Crystal & Case & Functional & Theoretical bandgap energy [eV] \\
\hline
HfSn$_3$S$_8$ & 2D sheet, +1% biaxial strain in its plane & r2SCAN & 1.3 \\
orthorhombic distrontium silicide & +1.5% biaxial strain in the (010) plane & HSE06@PBE & 0.9 \\